PBEsol + Landauer transport gives Mg at the Σ11 (113)[1-10] symmetric tilt grain boundary in fcc Ir (substitutional at Ir site, 2.72 solute atoms/nm²) (remark: the same calculation in r2SCAN missed its lab check on pure metals' clean boundaries; may not be converged) a segregation-induced change in GB specific resistance of 0.313 fΩ m², a specific resistance of 0.591 fΩ m², an average probability of electron reflection of 54.8 % and an area-normalized Landauer conductance of 0.9266 ×10¹⁵ S/m².

LAK + Landauer transport gives interstitial C at the Σ5 (210)[001] symmetric tilt grain boundary in CsCl-type NiAl (2.73 solute atoms per nm²) (remark: the same calculation in r2SCAN missed its lab check on pure metals' clean boundaries; may not be converged) a segregation-induced change in GB specific resistance of -0.038 fΩ m², a specific resistance of 0.813 fΩ m², an average probability of electron reflection of 45.2 % and an area-normalized Landauer conductance of 0.5558 ×10¹⁵ S/m².

r²SCAN + Landauer transport gives S at the Σ11 (332)[1-10] symmetric tilt grain boundary in bcc Mo (interstitial, 1.07 solute atoms per nm²) (remark: this method missed its lab check on pure metals' clean boundaries; may not be converged) a segregation-induced change in GB specific resistance of -0.002 fΩ m², a specific resistance of 0.912 fΩ m², an average probability of electron reflection of 52.3 % and an area-normalized Landauer conductance of 0.5737 ×10¹⁵ S/m².

PBEsol + Landauer transport gives Zn substituting for Cu at the (101)[010] symmetric tilt grain boundary in θ-CuAl2 (1.08 solute atoms per nm²) (remark: the same calculation in r2SCAN missed its lab check on pure metals' clean boundaries; a lower structure of the clean boundary exists; the solute hardly binds there; the solute's site lies off the boundary plane; may not be converged) a segregation-induced change in GB specific resistance of 0.016 fΩ m², a specific resistance of 0.653 fΩ m², an average probability of electron reflection of 39.8 % and an area-normalized Landauer conductance of 0.6088 ×10¹⁵ S/m².

r²SCAN + Landauer transport gives Al at the Σ11 (113)[1-10] symmetric tilt grain boundary in fcc Cu (substituting for Cu, 1.18 solute atoms per nm²) (remark: this method missed its lab check on pure metals' clean boundaries; may not be converged) a segregation-induced change in GB specific resistance of 0.0155 fΩ m², a specific resistance of 0.0805 fΩ m², an average probability of electron reflection of 8.37 % and an area-normalized Landauer conductance of 1.039 ×10¹⁵ S/m².

LAK + Landauer transport predicts that Ta at the Σ11 (113)[1-10] symmetric tilt grain boundary in fcc Rh (substitutional at Rh site, 2.78 solute atoms/nm²) (remark: the same calculation in r2SCAN missed its lab check on pure metals' clean boundaries; the solute hardly binds there; the solute's site lies off the boundary plane; may not be converged) has a segregation-induced change in GB specific resistance of 0.112 fΩ m², a specific resistance of 0.298 fΩ m², an average probability of electron reflection of 41.5 % and an area-normalized Landauer conductance of 1.395 ×10¹⁵ S/m².

LAK + Landauer transport predicts that the Σ3 (111) symmetric tilt grain boundary about the [1-10] axis in CsCl-type RuAl, with S substituting for Al (number of solute atoms per unit GB area = 6.49 nm⁻²) (remark: the same calculation in r2SCAN missed its lab check on pure metals' clean boundaries; may not be converged) has a segregation-induced change in GB specific resistance of 0.44 fΩ m², a specific resistance of 1.96 fΩ m², an average probability of electron reflection of 73.2 % and an area-normalized Landauer conductance of 0.3724 ×10¹⁵ S/m².

r²SCAN + Landauer transport gives the fluorite CoSi2 Σ11 (113)[1-10] symmetric tilt boundary with Cl replacing Si (number of solute atoms per unit GB area = 2.13 nm⁻²) (remark: this method missed its lab check on pure metals' clean boundaries; may not be converged) a segregation-induced change in GB specific resistance of 0.17 fΩ m², a specific resistance of 2.15 fΩ m², an average probability of electron reflection of 63.3 % and an area-normalized Landauer conductance of 0.2942 ×10¹⁵ S/m².

PBEsol + Landauer transport predicts that Ag on the Si site at the (110) twin boundary in MnP-type NiSi (number of solute atoms per unit GB area = 1.47 nm⁻²) (remark: the same calculation in r2SCAN missed its lab check on pure metals' clean boundaries; may not be converged) has a segregation-induced change in GB specific resistance of 0.15 fΩ m², a specific resistance of 1.30 fΩ m², an average probability of electron reflection of 44.5 % and an area-normalized Landauer conductance of 0.3426 ×10¹⁵ S/m².

r²SCAN + Landauer transport predicts that interstitial H at the (10 -6 -4 1)/(8 -6 -2 -9) asymmetric grain boundary (70°) of hcp Ru (112 sites prescreened with a machine-learned potential, this one at rank 102 from the most stable, 0.99 solute atoms per square nanometre) (remark: this method missed its lab check on pure metals' clean boundaries) has a segregation-induced change in GB specific resistance of 0.059 fΩ m², a specific resistance of 0.819 fΩ m², a 1 − T̄ for electrons incident from the (10 -6 -4 1) grain (T̄ = mean transmission probability) of 53.6 %, a 1 − T̄ for electrons incident from the (8 -6 -2 -9) grain (T̄ = mean transmission probability) of 59.2 % and an area-normalized Landauer conductance of 0.6885 ×10¹⁵ S/m².

LDA + Landauer transport gives substitutional Co (on Si) at the (011) twin interface in Strukturbericht C54 TiSi2 (areal solute density 3.53 atoms/nm², lattice parameters ordered a < b < c) (remark: the same calculation in r2SCAN missed its lab check on pure metals' clean boundaries; what a magnetic solute adds depends strongly on the functional; the functionals differ on the solute's moment; may not be converged; its magnetic state is unsure) a segregation-induced change in GB specific resistance of 1.15 fΩ m², a specific resistance of 1.94 fΩ m², an average probability of electron reflection of 54.2 % and an area-normalized Landauer conductance of 0.2795 ×10¹⁵ S/m².

r²SCAN + Landauer transport gives P substituting for Al at the Σ3 (112)[1-10] symmetric tilt grain boundary in L12 Al3Sc (number of solute atoms per unit GB area = 0.61 nm⁻²) (remark: this method missed its lab check on pure metals' clean boundaries; may not be converged) a segregation-induced change in GB specific resistance of 0.020 fΩ m², a specific resistance of 1.79 fΩ m², an average probability of electron reflection of 50.2 % and an area-normalized Landauer conductance of 0.2799 ×10¹⁵ S/m².